Calculated properties

r²SCAN+rVV10 run on ordered Na0.5Li0.5InTe2 [I-4] finished: Te 5p-band center vs. VBM (occupied states) = -1.46 eV
r²SCAN run on Co2 S3 Sn3 [R-3] finished: S 3p-band center vs. VBM (occupied states) = -4.28 eV
r²SCAN+rVV10 run on Ag1 Br6 Cs1 Y1 [C2] finished: Br 4p-band center vs. VBM (occupied states) = -1.71 eV
r²SCAN+U+rVV10 run on Br4 Cs1 Fe1 Tl1 [P21/m] finished: Fe 3d-band center vs. VBM (occupied states) = -3.69 eV, Br 4p electron count per atom (filled states) = 5.6, Br 4p-band center vs. VBM (occupied states) = -2.00 eV
r²SCAN+rVV10 run on CrGeS3 [P21/m] finished: S 3p-band center vs. VBM (occupied states) = -3.63 eV
r²SCAN+rVV10 run on In1 K6 P3 [P1] finished: P 3p-band center vs. VBM (occupied states) = -0.68 eV
r²SCAN+U run on Br6 Hg1 Na1 Np1 [P312] finished: Br 4p-band center vs. VBM (occupied states) = -2.30 eV
r²SCAN+rVV10 run on RbCaAcCl6 [P-31c] finished: Cl 3p-band center vs. VBM (occupied states) = -0.75 eV